Simulation summary

* Hg3In2S6 [No. 156], +3% axial strain along [11-20] at fixed cross-section: rev-vdW-DF2 mean NN distance 2.562 angstrom, distance from sulfur to the closest atom in its first coordination shell 2.504 angstrom, distance from S to its farthest first-shell neighbor 2.787 angstrom
* AgAsS2 [No. 166]: HSE06@PBE calculated electronic band gap 0.93 eV; vs expt.: AgAsS2 (phase not stated): band gap 2.11 eV (295 K, indirect, polarization parallel to crystal axis, indirect absorption edge)
* wurtzite LiCl: GW (G₀W₀@PBE) calculated direct band gap 8.891 eV; vs expt.: LiCl (NaCl structure, Fm-3m): band gap 9.5 eV (approximate value)
* AgCo2Sn [No. 216]: SCAN magnetic moment per atom 0.89 Bohr magnetons per atom
* BaAg2Ga [No. 166], +1.5% equibiaxial strain in (0001): PBE+D4 DOS within ~0.2 eV of EF 0.591 states/eV per atom
* In2NAs [No. 31], +3.6% (001) biaxial strain, out-of-plane dimension fixed: PBE0 (remark: doubtful: the step to a band edge, which was taken from another method's bands, may not hold here) calculated electronic band gap 0.00 eV
* Cs2SeBrF6 [No. 225]: PBEsol average volume per atom 22.1 Å^3/atom
* SnSi4C2Ge3 [No. 8], +2% (001) biaxial strain, out-of-plane dimension fixed: GFN1-xTB (tight binding) DOS within ~0.2 eV of EF 0.041 states/eV per atom, strain energy 10.17 meV atom⁻¹, mean biaxial stress (tension positive) 4.309 GPa
* HfZrMo4N6 [No. 146]: rSCAN DOS within ~0.4 eV of EF 0.409 states/eV per atom
* K2LaAlTe4 [No. 12]: PBE (remark: doubtful: the gap is so narrow that the bands may be inverted) effective mass of electrons 0.13 m₀
* CrMoN2 [No. 123]: MACE-MPA-0 (machine-learned potential) C11 242.7 GPa, C12 263.9 GPa, C13 72.21 GPa, C33 439.8 GPa, C44 -9.89 GPa
* InGaPAs [No. 156]: PET-OMat-S+D3(BJ) (machine-learned potential) average volume per atom 24.3 Å^3/atom
* ZrSiO4 [I41/amd], -3% uniaxial strain along [110]: PET-MAD-S 1.6 (machine-learned potential) strain energy 4.647 meV atom⁻¹, uniaxial stress (tension positive) -4.551 GPa
* ordered Sc0.75Al0.25N [No. 6], -1% equibiaxial strain in (010): PBE lattice constant a 4.479 angstrom, lattice parameter b 3.621 angstrom, cell parameter along the c axis 6.259 angstrom, density 3.564 g/cm^3, mean NN distance 2.045 angstrom, distance from scandium to the closest atom in its first coordination shell 2.055 angstrom
* zincblende AlSb, in the unit cell of GaSb: optB86b-vdW VRH Poisson's ratio 0.282, longitudinal acoustic velocity (polycrystalline average) 4.730 km/s, polycrystalline transverse sound velocity 2.604 km/s, θD from elastic constants 280.4 K; vs expt.: unstrained AlSb (F-43m): Poisson's ratio 0.26 (polycrystal, 298 K), longitudinal speed of sound 4.85 km/s (298 K), transverse speed of sound 2.84 km/s, Debye temperature 294 K
* alpha-NaVO2: PBEsol (remark: not the ground state) average volume per atom 10.2 Å^3/atom